Computed values

## MgZnGa2S5 (space group Pm)
HSE results
average volume per atom: 22 A^3/atom

## Sc2IrCu (space group Fm-3m)
r²SCAN results
average volume per atom: 17 A^3/atom

## orthorhombic B2C2Lu (space group Pbam)
r²SCAN results
D_calc: 7.38 g/cc
decomposition energy (negative if stable): -11 meV atom⁻¹
atomisation energy per atom: 6.90 eV atom⁻¹
electronic DOS g(EF): 0.16 per eV per atom

## triclinic F30MoO6Te6 (space group P-1), V_Te^0, Te-rich limit
r2SCAN+rVV10 results
formation energy: 12.0 eV

## tetragonal AlGeNb3Si2Zr2 (space group P4_1), (110)-oriented surface
r²SCAN results
r2SCAN energy change on adsorption of CH4 without dissociation: -0.31 eV

## rhombohedral Al16Sb19 (space group R3)
the study of doping limits (r2SCAN+rVV10, against HSE06's band edges) results
lowest Fermi level attainable by p-type doping, referenced to the VBM: 0.33 eV
CBM energy minus n-type Fermi-level pinning energy: 0.15 eV
min(n-type doping limit below CBM, p-type doping limit above VBM): 0.15 eV

## tetragonal B2Co2Hf (space group I4/mmm)
r²SCAN results
magnetic moment: 0.0 μB per atom

## K2LaSb3O10 (space group P23)
r²SCAN results
E_form: -2.1 eV atom⁻¹

## orthorhombic Cl2Nb3O11Ta2 (space group Amm2)
r2SCAN+D4 results
E_form: -2.8 eV atom⁻¹

## rhombohedral Mn3O8Pb2 (space group R-3m)
r2SCAN+U+rVV10 results
maximum local magnetic moment: 2.65 μB
spontaneous magnetization: 0.60 T
magnetic energy difference ΔE = E_other − EFM (lowest-energy other order): 2 meV per magnetic atom

## orthorhombic GeNi2PSr2 (space group Aem2)
r²SCAN results
magnetic moment: 0.0 μB per atom

## tetragonal Ba4Cs2CuGe4Si25Zn4 (space group I-4)
r²SCAN results
B0: 71 GPa

## orthorhombic Ge2NThZr2 (space group Pmmn)
r²SCAN results
magnetic moment: 0.0 μB per atom

## Bi2HgO2SeS (space group Pmm2)
r²SCAN results
average volume per atom: 20 A^3/atom

## Zr6C5N (space group C2/m), (131) surface
RPBE results
RPBE-calculated nitrogen adsorption energy ΔE_N*: -0.27 eV

## FeBe2 (space group Fd-3m), (111) surface
r²SCAN results
r2SCAN energy change on adsorption of N2 without dissociation: -0.60 eV